{"formula": "CH₃CH₂OH(ads) → CH₃CHOH(ads) + H(ads) on Ru(0001) with 1.3 nm⁻² of preadsorbed 1,5-cyclooctadiene", "case": "1.59 nm² cell, cod: 1,5-cyclooctadiene", "xc": "RPBE//rev-vdW-DF2", "reverse activation barrier from the separately adsorbed products [eV]": 0.78}
{"formula": "SiH₂I₂(ads) → SiHI₂(ads) + H(ads) on Si-terminated tetragonal MoSi₂(112), N(CH₃)₂-precovered at 4.0 nm⁻²", "case": "surface cell area 1.24 nm²", "xc": "optB88-vdW//rev-vdW-DF2", "remark": "the same calculation in rev-vdW-DF2 missed its lab check on clean surfaces' barriers; the surface itself rearranges", "reverse activation barrier from the separately adsorbed products [eV]": 1.02}
{"formula": "the reaction Si3H8* → SiH3SiH2* + SiH3* on Ru/Si-terminated CsCl-type RuSi(110) precovered with 7.2 Cl per nm²", "case": "0.97 nm² cell", "xc": "optB88-vdW//rev-vdW-DF2", "remark": "the same calculation in rev-vdW-DF2 missed its lab check on clean surfaces' barriers; the surface itself rearranges; an adsorbate has partly split; the layer rearranges into a higher form than its reference, and a lower one may exist; only an estimate, as no saddle converged", "reverse activation barrier from the separately adsorbed products [eV]": 0.66}
{"formula": "SiHCl₃(a) → SiCl₃(a) + H(a) on Si-terminated Mo₃Si(110) predosed to a coverage of 11.8 N atoms/nm²", "case": "surface cell area 1.35 nm²", "xc": "optB88-vdW//rev-vdW-DF2", "remark": "the same calculation in rev-vdW-DF2 missed its lab check on clean surfaces' barriers; the surface itself rearranges; the layer rearranges into a lower form than its reference; the layer rearranges into a higher form than its reference, and a lower one may exist; the layer has a lower arrangement that the search missed; counts from the reactant's rearranged layer; may include a further rebuilding of the surface", "reverse activation barrier from the separately adsorbed products [eV]": 2.10}
{"formula": "the reaction SiH3CH3* → CH3* + SiH3* on Co/Si-terminated CoSi(100) precovered with 1.3 iPr-amd per nm²", "case": "1.56 nm² cell, iPr-amd: N,N'-diisopropylacetamidinate", "xc": "r2SCAN+rVV10//rev-vdW-DF2", "remark": "the same calculation in rev-vdW-DF2 missed its lab check on clean surfaces' barriers; the barrier may be too high, as the path starts above the reactants' lowest state; the slab's lower magnetic state isn't used", "reverse activation barrier from the separately adsorbed products [eV]": 1.33, "energy of the transition state relative to the gas-phase reactant [eV]": -0.34}
{"formula": "reaction NiCl₂* → NiCl* + Cl* on Ni-terminated δ-Ni₂Si(100) (axes b < a < c) precovered with 7.6 CH₃ per nm²", "case": "surface cell area 1.05 nm²", "xc": "rev-vdW-DF2", "remark": "this method missed its lab check on clean surfaces' barriers; the surface itself rearranges; the layer rearranges into a higher form than its reference, and a lower one may exist; the saddle has no imaginary mode on a rigid slab; the search may have missed a lower arrangement of the layer", "reverse activation barrier from the separately adsorbed products [eV]": 0.76}
{"formula": "SiH₄(ads) → SiH₃(ads) + H(ads) on Mo(321) at a Cl precoverage of 7.2 nm⁻²", "case": "surface cell area 1.11 nm²", "xc": "rev-vdW-DF2", "remark": "this method missed its lab check on clean surfaces' barriers", "reverse activation barrier from the separately adsorbed products [eV]": 1.52, "energy of the transition state relative to the gas-phase reactant [eV]": -0.89}
{"formula": "SiH₃CH₃* → SiH₂CH₃* + H* step on PtSi(011) with Si termination, axes b < a < c, and 7.6 F per nm² preadsorbed", "case": "surface cell area 1.58 nm²", "xc": "r2SCAN+rVV10//rev-vdW-DF2", "remark": "the same calculation in rev-vdW-DF2 missed its lab check on clean surfaces' barriers; the surface itself rearranges; the layer rearranges into a lower form than its reference; an adsorbed state may be short-lived; the layer has a lower arrangement that the search missed; the saddle has no imaginary mode on a rigid slab; counts from the reactant's rearranged layer; the top may be too high, as its layer is in a higher form than the reactant's; may include a further rebuilding of the surface", "reverse activation barrier from the separately adsorbed products [eV]": 0.81}
{"formula": "decomposition of adsorbed SiH₃Cl to adsorbed SiH₃ and adsorbed Cl on silicon-terminated C54 TiSi₂(111) with 5.9 preadsorbed iodine atoms per square nanometer", "case": "surface cell area 1.36 nm²", "xc": "RPBE//rev-vdW-DF2", "remark": "the surface itself rearranges; the layer has a lower arrangement that the search missed; the path may rise further; only an estimate, as no saddle converged", "reverse activation barrier from the separately adsorbed products [eV]": 0.58}
{"formula": "CH₃CH₂OH* → CH₃CH₂O* + H* on Cp-precovered Ir(111) (1.9 Cp/nm²)", "case": "surface cell area 1.61 nm²", "xc": "RPBE//rev-vdW-DF2", "remark": "the layer has a lower arrangement that the search missed", "reverse activation barrier from the separately adsorbed products [eV]": 0.52}
{"formula": "surface step Si₃H₈* + F* → SiH₃SiH₂SiH₂* + HF* on Si-terminated tetragonal WSi₂(112) with 14.5 F per nm² already adsorbed", "case": "surface cell area 1.24 nm²", "xc": "rev-vdW-DF2", "remark": "this method missed its lab check on clean surfaces' barriers; the surface itself rearranges; the layer rearranges into a lower form than its reference; the layer rearranges into a higher form than its reference, and a lower one may exist; the layer has a lower arrangement that the search missed; may include a further rebuilding of the surface", "reverse activation barrier from the separately adsorbed products [eV]": 1.83}
{"formula": "cleavage of Si₃H₈* into SiH₃SiH₂SiH₂* + H* on a NiSi₂(111) slab terminated by Si and pre-covered by 1.7 PF₃ per nm²", "case": "surface cell area 1.15 nm²", "xc": "optB88-vdW//rev-vdW-DF2", "remark": "the same calculation in rev-vdW-DF2 missed its lab check on clean surfaces' barriers; an adsorbed state may be short-lived; only an estimate, as no saddle converged", "reverse activation barrier from the separately adsorbed products [eV]": 1.51}
{"formula": "N₂O(a) → N₂(a) + O(a) on the Rh(111) surface with a preadsorbed oxygen density of 9.9 atoms/nm²", "case": "surface cell area 1.01 nm²", "xc": "r2SCAN+rVV10//rev-vdW-DF2", "remark": "the same calculation in rev-vdW-DF2 missed its lab check on clean surfaces' barriers; the layer rearranges into a higher form than its reference, and a lower one may exist; the barrier may be far too high, as the path may not begin at the reactant's lowest pose; the search may have missed a lower arrangement of the layer; the slab's lower magnetic state isn't used", "reverse activation barrier from the separately adsorbed products [eV]": 2.56}
{"formula": "H loss from adsorbed SiH₃Cl to give SiH₂Cl* and H* on the Ni/Si termination of NiSi(111) after preadsorption of 6.9 Cl atoms nm⁻²", "case": "surface cell area 1.16 nm²", "xc": "optB88-vdW//rev-vdW-DF2", "remark": "the same calculation in rev-vdW-DF2 missed its lab check on clean surfaces' barriers; the layer rearranges into a higher form than its reference, and a lower one may exist", "reverse activation barrier from the separately adsorbed products [eV]": 0.63}
{"formula": "SiH₂Cl₂* → SiH₂Cl* + Cl* step on TaSi₂(101̄2) with Si termination and 9.2 Cl per nm² preadsorbed", "case": "surface cell area 1.53 nm²", "xc": "RPBE//rev-vdW-DF2", "remark": "the surface itself rearranges; the layer rearranges into a higher form than its reference, and a lower one may exist; an adsorbed state may be short-lived; the layer has a lower arrangement that the search missed; counts from the reactant's rearranged layer; the top may be too high, as its layer is in a higher form than the reactant's; may include a further rebuilding of the surface; the layer is metastable; only an estimate, as no saddle converged", "reverse activation barrier from the separately adsorbed products [eV]": 1.44}